Calculated properties

We ran HSE06+D3 on baddeleyite-type tantalum oxynitride and found that its formation energy from the elements is -2.06 eV/atom.

We ran DFT (r2SCAN) on Pu6Tl2C (space group Fm-3m, cubic) and found that its formation energy from the elements is -0.36 eV/atom.

We ran DFT (r2SCAN) on YMo2Co10 (space group Immm) and found that its formation energy from the elements is 0.04 eV/atom.

When Mo3Ru (space group Pm-3n) is calculated with DFT (r2SCAN), the formation energy from the elements is 0.06 eV/atom.

When Sc3Si2 (space group P4/mbm, tetragonal) is calculated with r²SCAN+rVV10, the formation energy from the elements is -0.79 eV/atom.

When Ti8ON3 (space group C2/m, monoclinic) is calculated with DFT (r2SCAN), the formation energy from the elements is -1.57 eV/atom.

When CdSnAsP (space group I2_12_12_1, orthorhombic) is calculated with r²SCAN+rVV10, the formation energy from the elements is -0.17 eV/atom.

We ran DFT (r2SCAN) on Ti2SnN (space group P63/mmc) and found that its formation energy from the elements is -1.16 eV/atom.

When Sc5AsS4 (space group Immm, orthorhombic) is calculated with DFT (r2SCAN), the formation energy from the elements is -2.01 eV/atom.

When Sr2Ir2CuSi3 (space group Amm2, orthorhombic) is calculated with DFT (r2SCAN), the formation energy from the elements is -0.72 eV/atom.

When MgNiMn3O8 (space group R-3m, rhombohedral) is calculated with r²SCAN+U, the formation energy from the elements is -1.94 eV/atom.

When Y4Co4Ga (space group C2/m, monoclinic) is calculated with DFT (r2SCAN), the formation energy from the elements is -0.22 eV/atom.